Calculated properties

Calculations on IrFeMg (Imma) with DFT (r2SCAN) yield a magnetization M of 0.00 μB/atom.
Calculations on Al7SbTe16O44 (P1) with r²SCANh yield a magnetization M of 0.00 μB/atom.
With DFT (r2SCAN), we obtain for Al$_{2}$Pd (Fm$\bar{3}$m) a magnetization M of 0.00 μB/atom.
Calculations on In$_{3}$Mg$_{2}$Na$_{3}$ (R$\bar{3}$m) with r²SCAN+rVV10 yield a magnetization M of 0.00 μB/atom.
With r²SCAN+rVV10, we obtain for S$_{2}$I$_{2}$O$_{11}$ (P2$_{1}$/c) a magnetization M of 0.00 μB/atom.
With DFT (r2SCAN), we obtain for AuMg$_{3}$ (P6$_{3}$/mmc) a magnetization M of 0.00 μB/atom.
With r²SCAN+rVV10, we obtain for Pb$_{2}$Tl$_{2}$Te$_{3}$ (C2/c) a magnetization M of 0.00 μB/atom.
Calculations on wurtzite-derived Zn$_{2}$PN$_{3}$ with HSE06+D3 yield a magnetization M of 0.00 μB/atom.
With optB86b-vdW, we obtain for Nb3S2 (I4/mmm) a magnetization M of 0.00 μB/atom.
With DFT (PBEsol), we obtain for SnAg$_{2}$Li$_{6}$ (R$\bar{3}$m) a magnetization M of 0.00 μB/atom.
With DFT (r2SCAN), we obtain for ZrSi$_{2}$O$_{6}$ (C2/c) a magnetization M of 0.00 μB/atom.
Calculations on Zr10AlSb6 (P-31m) with DFT (r2SCAN) yield a magnetization M of 0.00 μB/atom.
Calculations on Pd$_{2}$S$_{3}$ (Pmmn) with vdW-DF-cx yield a magnetization M of 0.00 μB/atom.
With DFT (r2SCAN), we obtain for Os$_{7}$Hf$_{4}$Ge$_{6}$ (Im$\bar{3}$m) a magnetization M of 0.00 μB/atom.
Calculations on VCu$_{2}$CsSe$_{4}$ (Ama2) with DFT (r2SCAN) yield a magnetization M of 0.00 μB/atom.
Calculations on InScBa$_{2}$O$_{5}$ (Ima2) with DFT (r2SCAN) yield a magnetization M of 0.00 μB/atom.
With r²SCAN+U, we obtain for Fe$_{14}$Sr$_{14}$O$_{39}$ (P1) (remark: the magnetic order is undecided) a magnetization M of 0.23 μB/atom.
Calculations on Bi$_{2}$InAuCu$_{2}$ (Cmcm) with r²SCAN+rVV10 yield a magnetization M of 0.00 μB/atom.
Calculations on VZr$_{27}$Te$_{26}$ (P$\bar{6}$m2) with DFT (r2SCAN) yield a magnetization M of 0.10 μB/atom.
Calculations on Zn$_{4}$O$_{3}$S (I$\bar{4}$2m) with r²SCAN+rVV10 yield a magnetization M of 0.00 μB/atom.
Calculations on AgCuSe2 (P42/ncm) with DFT (r2SCAN) yield a magnetization M of 0.00 μB/atom.
With r²SCAN+rVV10, we obtain for GaZn$_{2}$LiSe$_{4}$ (I$\bar{4}$2m) a magnetization M of 0.00 μB/atom.
Calculations on Sc$_{6}$BiS$_{3}$ (P2$_{1}$/m) with DFT (r2SCAN) yield a magnetization M of 0.00 μB/atom.
With DFT (r2SCAN), we obtain for Li2Sn2Se3 (P-1) a magnetization M of 0.00 μB/atom.